Computed values

formula & space group & system & theory & average DOS within approximately ±0.2 eV of the Fermi level [states/eV per atom] \\
\hline
tin monoarsenide (SnAs) & - & (110)-cut slab, with a thickness of about 12 Å & DFT-r2SCAN & 0.386 \\
Ag$_3$Te$_2$ & P$\bar{4}$2$_1$m & - & AM05 & 0.728 \\